* bixbyite In2O3 (Ia-3), Ga on In's site next to N on O's site, charge 0, spin 1/2, on the In site with 6 O at a mean 2.19 Å, about C1 symmetry, nucleus: In with 5 O at 2.17 to 2.21 Å and 1 N at 2.25 Å, 2.25 Å from the atom with the most spin: PBEsol on HSE06 geometries (remark: the isotropic part lacks core polarization) ¹¹⁵In isotropic hyperfine constant -158 MHz, anisotropic ¹¹⁵In hyperfine interaction constant b (A∥ = a + 2b) 2.35 MHz
* cubic InP (F$\bar{4}$3m), nitrogen–vacancy complex (N$_{P}$–V$_{P}$), charge 0, spin 1/2, about C1 symmetry, nucleus: In with 3 P at 2.58 to 2.66 Å and 1 In at 3.24 Å, 4.24 Å from the atom with the most spin: HSE06 (remark: this charge is never the stable one; the isotropic part lacks core polarization) ¹¹⁵In isotropic hyperfine constant 807 MHz, anisotropic ¹¹⁵In hyperfine interaction constant b (A∥ = a + 2b) 21.4 MHz